DFT results

| formula | symmetry | system | theory | result |
|---|---|---|---|---|
| gahnite (zinc aluminate) | - | ε_biax = +2.4% in the (111) plane | HSE06 | calculated band gap 5.43 eV |
| indium gallium zinc oxide | R3m | - | PBEsol | volume 11.7 Å³/atom |